Simulation summary

Calculations on CuGaI2Br2 in P1 with r2SCAN+rVV10 yield an electron effective mass along a direction 12° from [110] of 0.47 m_0, an electron effective mass along a direction 8° from [1−10] of 0.53 m_0 and an electron m* at 9° relative to the a–b plane normal of 0.75 m_0. Calculations on LiIn2AsO6 in R3 with r²SCAN yield a m_e* in the ab plane of 0.29 m_0 and an electron effective mass along [001] of 0.30 m_0. With r²SCAN, we obtain for CaRu2O6 in P-31m a m_e* in the ab plane of 8.0 m_0 and an electron effective mass along [001] of 2.3 m_0. With r²SCAN, we obtain for Na2MnPuS4 in P2/m an effective electron mass at 2° to the a direction of 19 m_0 and an electron effective mass along the b axis of 29 m_0. Calculations on Cu2CdSiSe2S2 in Fmm2 with r²SCAN yield an electron effective mass along the b axis of 0.18 m_0, an electron effective mass along [100] of 0.19 m_0 and an electron effective mass along [001] of 0.20 m_0. Calculations on Ba3Bi2Te2S4 in R-3m with r2SCAN+rVV10 yield a m_e* in the ab plane of 0.19 m_0 and an electron effective mass along [001] of 5.7 m_0. Calculations on RbBiCr2O8 in Pnna with r²SCAN yield an electron effective mass along [100] of 0.87 m_0 and an electron effective mass along [001] of 2.0 m_0. Calculations on KZnPO4 in Pna2_1 with r²SCAN yield an electron effective mass along [001] of 0.48 m_0, an electron effective mass along the b axis of 0.50 m_0 and an electron effective mass along [100] of 0.54 m_0. With r²SCAN, we obtain for Er5(BO3)2F9 in C2/c an effective electron mass at 2° to the a direction of 0.86 m_0, an electron effective mass along the b axis of 1.0 m_0 and an electron m* at 2° relative to the a–b plane normal of 1.2 m_0. With r2SCAN+U, we obtain for Li4FeVTe2O12 in P1 an electron effective mass along a direction 6° from [1−10] of 2.0 m_0, an electron effective mass along a direction 3° from [110] of 2.6 m_0 and an effective electron mass along c* of 14 m_0. With r2SCAN+rVV10, we obtain for C6H2N10O10 in P2_1/c an electron effective mass along [001] of 6.1 m_0 and an electron effective mass along the b axis of 16 m_0. Calculations on RaVSi2O7 in I4/mmm with r2SCAN+U yield a m_e* in the ab plane of 25 m_0 and an electron effective mass along [001] of 18 m_0. Calculations on TlHIF7 in P-1 with r²SCAN yield an electron effective mass along a direction 17° from [1−10] of 2.1 m_0, an electron effective mass along a direction 17° from [110] of 3.4 m_0 and an electron m* at 18° relative to the a–b plane normal of 7.2 m_0. With r2SCAN+rVV10, we obtain for TlPbScCl6 in P-31c a m_e* in the ab plane of 16 m_0 and an electron effective mass along [001] of 4.7 m_0. Calculations on La2YCuTe5 in Cmc21 with r2SCAN+rVV10 yield an electron effective mass along [100] of 0.33 m_0, an electron effective mass along [001] of 0.53 m_0 and an electron effective mass along the b axis of 0.72 m_0. Calculations on K3Er3NpS8 in R-3m with r2SCAN+rVV10 yield a m_e* in the ab plane of 2.9 m_0. With r2SCAN+U, we obtain for low-temperature 2H-BaMnO3 a m_e* in the ab plane of 7.5 m_0 and an electron effective mass along [001] of 1.9 m_0. With r2SCAN+U, we obtain for MnBO3 in P2_1/m an electron effective mass along the b axis of 1.1 m_0, a m_e* at 6° from c of 1.3 m_0 and a m_n* at 6° to the bc-plane normal of 7.1 m_0. With r²SCAN, we obtain for MgTeO4 in Cmmm an electron effective mass along [100] of 0.27 m_0, an electron effective mass along [001] of 0.29 m_0 and an electron effective mass along the b axis of 0.51 m_0. Calculations on Eu3P3N7 in P2/c with r²SCAN yield an electron effective mass along a direction 3° from [101] of 1.0 m_0, an electron effective mass along the b axis of 1.5 m_0 and an electron effective mass along a direction 5° from [10−1] of 1.8 m_0. Calculations on ZnMn2Cl6 in C2/c with r2SCAN+U+rVV10 yield an electron m* at 20° relative to the a–b plane normal of 3.0 m_0, an electron effective mass along a direction 2° from [10−1] of 3.8 m_0 and an electron effective mass along the b axis of 9.9 m_0. Calculations on Ba3CuSb2O9 in C2/m with r²SCAN yield an electron effective mass along the b axis of 0.32 m_0, an electron effective mass along a direction 13° from [10−1] of 0.34 m_0 and an electron m* at 22° relative to the a–b plane normal of 0.44 m_0. With r2SCAN+U, we obtain for Ca3Ti5O12 in C2/c a m_e* at 9° from c of 4.7 m_0, an electron effective mass along the b axis of 8.1 m_0 and a m_n* at 9° to the bc-plane normal of 9.5 m_0. Calculations on RbNiScF6 in Imma with r2SCAN+U yield an electron effective mass along [001] of 2.6 m_0, an electron effective mass along the b axis of 3.5 m_0 and an electron effective mass along [100] of 5.3 m_0.